DFT results

Crystal; Space group; System; Method; Remark; Result
alpha-quartz SiO2; P3_221; pair made of a Hf dopant on a Si site and interstitial O, charge -1, spin 1/2, about C1 symmetry; HSE06 hybrid DFT; -; "net spin magnetization summed over all Hf sites -0.02 electrons; net spin magnetization summed over all O sites 1.03 electrons; net spin magnetization summed over all Si sites -0.01 electrons"
unpassivated, adsorbate-free Si(001) surface, 2×1; -; reaction AsH3(g) → AsH2* + H* (dissociative adsorption) at neighbouring atoms of two dimers in one row (bare Ge and bare Ge), 2.36 nm² cell; r²SCAN+rVV10; a state with two lone dangling bonds may have a lower, spin-polarized form; ΔE_ZPE of the product state, referenced to the separated reactants 0.05 eV
the gas-phase ion-pair formation e⁻ + C6F12O → CF3CF2C(O)C(CF3)2⁺ (rearranged) + F⁻ + e⁻; -; parent molecule: perfluoro(2-methyl-3-pentanone); ωB97M-V//ωB97X-D3(BJ); not checked against measurements; minimum energy thermochemically required for the reaction at 0 K 9.14 eV
isolated neutral Ar–V atom pair; -; lowest electronic state found, relative to the separate atoms; scalar-relativistic LDA; not checked against measurements; "energy relative to the separated atoms at R = 1.8 Å 2.358 eV; energy relative to the separated atoms at R = 2 Å 0.665 eV; energy relative to the separated atoms at R = 2.2 Å 0.046 eV; energy relative to the separated atoms at R = 2.4 Å -0.131 eV; energy relative to the separated atoms at R = 2.6 Å -0.152 eV; energy relative to the separated atoms at R = 2.8 Å -0.134 eV"
isolated neutral F–Y atom pair; -; lowest electronic state found, spin-unrestricted; scalar-relativistic MP2; unlike r2SCAN's; "difference between the numbers of majority- and minority-spin electrons at 0.7 Å 2; difference between the numbers of majority- and minority-spin electrons at 1 Å 0.00"
HfF4(100) surface; -; top Hf atom (originally bonded to 6 F) carrying 2 SCH3 (the surface has 2 F fewer), 1.52 nm² cell; r²SCAN+rVV10; a state may be metastable; "net Bader charge on the Hf atom 2.62 e; total ligand charge from Bader analysis -0.93 e; outward shift of the Hf atom 0.05 Å; minimum bond length of the Hf atom to the surface 2.02 Å; number of remaining Hf–surface bonds 4"
InGaZnO4; P2/m; N on O's site next to a vacancy of Zn, Ga and Zn ordered in rows, charge -2, spin 1/2, on the O site with 2 Ga and 2 Zn at a mean 2.03 Å, about Cs symmetry, nucleus: In with 6 O at 2.14 to 2.23 Å, 3.1 Å from the atom with the most spin; DD-PBE0 on HSE06 geometries; the isotropic part lacks core polarization; "indium-115 isotropic HFC constant -41.2 MHz; ¹¹⁵In dipolar hyperfine coupling T (A∥ = A_iso + 2T) 0.28 MHz"
dissociative electron capture by gaseous GaH2(AsH3) to give GaH(AsH3)⁻ and atomic hydrogen; -; -; B2GP-PLYP-D3(BJ)//ωB97X-D3(BJ); not checked against measurements; minimum energy thermochemically required for the reaction at 0 K 1.62 eV
Si(100)-(2×1), with one Cl on each dimer atom; -; reaction GeCl4 → GeCl3* + Cl* (opening one of the surface's Si-Si bonds), 1.18 nm² cell, gas at 10 Pa; transition-state theory on HSE06-D3(BJ)//r²SCAN+rVV10; "r2SCAN+rVV10 missed its lab check on sticking probabilities; a higher saddle may lie on the way; its electronic state is in doubt; the saddle covers only part of the step"; "Arrhenius E_a of the reaction from the adsorbed state at 250 °C 2.23 eV; common logarithm of the forward reaction rate coefficient (per second, from the adsorbed state) at 250 °C -9.3; decadic logarithm of the reverse reaction rate constant, k in s⁻¹, at 250 °C 5.8; log10 of the one-way (forward) rate per site in s⁻¹ at 250 °C, with no reverse reaction -18.4"
breaking of the Si-Si dimer bond of SiH-Si by HF2⁻ in aqueous solution (silicon modeled as a nine-atom Si(100) cage, terminated with H); -; 3 further explicit waters, etchant at 1 mol/L, associative path; ωB97M-V/C-PCM//B3LYP-D4; "this method missed its lab check; no saddle was found, so a constrained structure stands in for it"; ΔG_TS2 (Si-Si breaking, T = 25 °C, relative to the free reactants) 69.3 kJ/mol
polar orthorhombic Hf0.5Zr0.5O2 (space group 29) with cation-site Sc at 6.25% and compensating O vacancies on 1.56% of the O sublattice; -; (001) film at -1% biaxial strain, one quasi-random Hf15Zr15Sc2O63 cell; r2SCAN meta-GGA; not checked against measurements; "a-axis lattice parameter 5.204 Å; cell parameter b 5.000 Å; cell parameter c 5.120 Å"
dissociative electron attachment to gas-phase B(SiH3) giving B⁻ + SiH3; -; -; ωB97M-V//ωB97X-D3(BJ); "not checked against measurements; a structure keeps a stray imaginary mode"; minimum energy thermochemically required for the reaction at 0 K 2.26 eV
F segregated at the Σ5 (210)[001] symmetric tilt grain boundary in fcc Ir; -; one solute atom per 0.83 nm²; DFT (PBEsol); "only its sign in r2SCAN was checked against measurements; a lower, rearranged form isn't counted; the fracture surfaces are metastable"; change in Griffith work of interfacial separation per solute atom (Rice-Wang, negative if embrittling), solute kept at the site where cleavage finds it -2.43 eV
Cs7O; P-6m2; r2SCAN structure; LAK + Boltzmann transport with a constant mean free path; the same calculation in r2SCAN missed its lab check; "single-band carrier concentration at 295 K from the absolute value of the mean R_H 0.437 ×10²² cm⁻³; Hall mobility at 295 K divided by the mean free path in nm 1.95 cm² V⁻¹ s⁻¹"
initially bare CoSi2(111), ending in a Si-Co-Si trilayer, after adsorbing 24.6 F per nm²; -; removal of one surface atom as SiF4(g), 1.10 nm² cell; r²SCAN+rVV10; "not checked against measurements; a rebuilt layer, which a real surface needn't reach; an upper bound; r2SCAN+rVV10's magnetism here may be an artefact"; ΔE_rem (minimum over sites found, any ligands supplied by the surface) 0.09 eV
(110) superlattice composed of the perovskites SrTiO3 and SrZrO3; -; 1 and 1 cation planes in turn, stress-free, space group P21, pseudocubic axes a ≤ b; DFT-LDA; the same calculation in PBEsol on the r2SCAN+rVV10 structure missed its lab check; "ε_∞ along a 5.20; b-axis optical permittivity 5.23; optical-frequency dielectric constant for E ∥ c 4.90"
MoCp(CO)2 adsorbed on Mo(321); -; -; r²SCAN+rVV10//rev-vdW-DF2; the same calculation in rev-vdW-DF2 missed its lab check; reaction energy to form it from solid molybdenum and gaseous CH4, H2O and H2 5.40 eV
the reaction AlH(CH3)2Cl* → Al(CH3)2Cl* + H* on Al-terminated Al3Ta(110); -; -; optB88-vdW//rev-vdW-DF2; the same calculation in rev-vdW-DF2 missed its lab check; activation energy from the adsorbed reactant 0.88 eV
polar orthorhombic ZrO2 (space group 29) with cation-site Ba at 3.12% and compensating O vacancies on 1.56% of the O sublattice; -; (001) film at -1% biaxial strain, one quasi-random Zr31BaO63 cell, uniform polarization reversal with oxygen crossing the cation planes, through Pbcm; r²SCAN+rVV10; -; "average displacement of the anions with respect to the cations 0.663 Å; mean effective charge of an anion over its switching displacement -2.00 e"
dissociation of adsorbed PH2 into PH* and H* on Al-terminated θ-CuAl2(001); -; -; r²SCAN+rVV10//rev-vdW-DF2; the same calculation in rev-vdW-DF2 missed its lab check; activation energy from the adsorbed reactant 0.44 eV
nitrogen-doped polar orthorhombic ZrO2 (space group Pca2_1), N on 3.12% of anion sites, compensating V_O on 1.56% of O sites; -; stress-free, Zr32O61N2 cell; HSE06 hybrid DFT; -; "mean static relative permittivity at constant strain 24.6; ε_a at fixed strain (static, long axis) 21.2; clamped static relative permittivity along b 25.7; polar-axis (c) static dielectric constant, strain-clamped 27.0"
gaseous AsH2(OEt); -; name: ethoxyarsine; ωB97M-V without VV10//ωB97X-D3(BJ); not checked against measurements; isotropic static electronic polarizability 9.41 Å^3
water-induced Si–Si bond scission in the Si(SiH3)(OH)2-SiH3 cluster model of silicon in aqueous solution; -; 3 further explicit waters, in pure water, direct path with no adduct; r²SCAN-D4/SMD//B3LYP-D4; "this method missed its lab check; the change with temperature is unreliable"; "log10 of the per-bond transition state theory rate in s⁻¹ at 80 °C in pure H2O -0.1; log10 of the per-bond transition state theory rate in s⁻¹ at 160 °C in pure H2O 0.7"
removal of one chlorine atom from an isolated CFClBr molecule to leave CFBr; -; -; ωB97M-V//ωB97X-D3(BJ); not checked against measurements; 0 K bond dissociation energy 2.55 eV
antipolar orthorhombic (Pbca) Hf0.5Zr0.5O2 with Y on 6.25% of the cation sites, Ge on 3.12% of the cation sites and compensating vacancies on 1.56% of the O sites; -; stress-free, one quasi-random Zr15Hf14Y2GeO63 cell; r2SCAN meta-GGA; not checked against measurements; "short lattice constant of the pseudocubic cell 5.049 Å; intermediate axis length of the pseudocubic unit cell 5.082 Å; maximum pseudocubic lattice parameter 5.256 Å"
o-ZrO2 (Pca2₁, polar); -; clamped to the polar phase's (001) plane at +1% biaxial strain, in its own lowest orientation; DFT (PBEsol); not checked against measurements; "short lattice constant of the pseudocubic cell 5.021 Å; intermediate axis length of the pseudocubic unit cell 5.101 Å; maximum pseudocubic lattice parameter 5.309 Å"
polar orthorhombic (Pca21) ZrO2 with Gd on 6.25% of the cation sites and compensating vacancies on 1.56% of the O sites; -; (001) film at +2% biaxial strain, one quasi-random Zr30Gd2O63 cell, lowest unconstrained path found for polarization reversal in 32 formula units; r2SCAN meta-GGA; "not checked against measurements; the path passes a structure below both polar states"; polarization reversal barrier 7.2 meV per formula unit
dissociation of Al(acac)(CH3)2* into Al(CH3)2* and acac* on Al/Co-terminated CoAl(110); -; acac: acetylacetonate; r²SCAN+rVV10//rev-vdW-DF2; "this method puts whole depositions too far uphill; the slab's lower magnetic state isn't used"; reaction energy at infinite separation of the adsorbed species 0.85 eV
Ru2Al3; I4/mmm; Mg dopant on an Al site, the 4e Al site; RPBE + defect scattering theory; not checked against measurements; Tr(Δρ_0)/(3c) (c → 0) 4.14 μΩ cm per at.%
pseudomorphic Rh/Cu(110); -; -; r²SCAN+rVV10; -; biaxial misfit strain relative to the film's own fcc (110) plane (tensile positive) -6.0 %
atomic F adsorbed on fluorinated anatase TiO2(001), with 4.7 terminal F per nm²; -; coverage 0.78 per nm²; r²SCAN+rVV10; "not checked against measurements; distant slab atoms move, so it may depend on the cell's size; the real surface's reconstruction is left out"; "adsorption energy (negative if bound) -2.06 eV; adsorption energy relative to ½ F2 -1.19 eV"
α-Ge; -; pair made of a substitutional N atom and a substitutional Si atom, at the measured lattice, charge -1, atom: Ge with 1 N at 1.97 Å and 3 Ge at 2.45 to 2.54 Å, 2.0 Å from the defect; r2SCAN meta-GGA; -; "QTAIM atomic charge of Ge in the ground state 0.48 e; defect-induced change in the Bader charge on germanium 0.48 e"